Calculated properties

With r²SCAN, we obtain for orthorhombic Ti3GeSi2 (Pnma) a computed E_gap of 0.00 eV.
Calculations on tetragonal Hf31RuO64 (P-42m) with HSE06 yield a computed E_gap of 3.54 eV.